PBE run on (110)-oriented YSc4N5 surface [I4/m], 5.1 Å thick film (remark: doubtful: it includes the strain energy of another functional's geometry) finished: γ_surf = 1.9 J m-2
PBE run on (11-20)-oriented ordered Hg0.5Zn0.5Se0.5Te0.5 surface [R3m], 6.6 Å thick film finished: E_vac − E_VBM = 5.3 eV
PBE run on (110)-oriented CrVO4 surface [I41md], 9.1 Å thick film finished: magnetic moment = 0.5 μB per atom
PET-OMat-S+D3(BJ) (machine-learned potential) run on BiSbI6 [R3] finished: bulk modulus B0 = 11 GPa
r²SCAN run on Mg2SnS3 [Immm] (remark: without LO-TO splitting) finished: highest Γ-point phonon frequency = 278 cm^-1
vdW-DF-cx run on ScHO2 [Cmc21], sheet, 1 layer (remark: doubtful) finished: CBM effective mass = 0.92 mₑ
LDA run on Pt3Se4Te2 [P3m1], 2D sheet, 1L (remark: doubtful: it includes the strain energy of another functional's geometry) finished: formation energy = -0.4 eV/atom
BLYP run on CoSn2 [I4/mcm], neutral interstitial tin, Sn-rich case, periodic cell with 24 atoms (remark: doubtful: it includes the strain energy of another functional's geometry) finished: formation enthalpy = 8.0 eV
GW (G0W0@PBE) run on LiCu2VS4 [P-42m] finished: calculated energy band gap = 2.2 eV
HSEsol run on MgCdZn2O4 [Amm2], (010) surface, 4.0 Å film finished: work function Φ = 6.1 eV
PBE run on ordered Cd0.5Mg0.5S [P3m1], manganese on the cadmium site, 1/9 substitution finished: net spin magnetic moment per cell = 5 Bohr magnetons, highest spin moment of any atom = 4.080 Bohr magnetons
PBEsol run on (001)-oriented Pt2Mo-type VNi2 surface [Immm], 15.0 Å thick film finished: γ_surf = 3.0 J m-2
PBE run on Al3NP2 [P3m1], germanium on the nitrogen site, 1/4 substitution finished: net spin magnetic moment per cell = 0.917 Bohr magnetons, highest spin moment of any atom = 0.210 Bohr magnetons
r²SCAN run on (111)-oriented CeB6 surface [Pm-3m], 7.1 Å thick film (remark: doubtful: it includes the strain energy of another functional's geometry) finished: γ_surf = 1.5 J m-2
r2SCAN+D3(BJ) run on Sb2Se3 [Pnma], 2D sheet, 2L finished: directionally averaged hole effective mass (harmonic mean) = 0.724 mₑ
r2SCAN+D3(BJ) run on Li3Cd [Fm-3m], (110) surface, 13.9 Å film finished: calculated energy band gap = 0.0 eV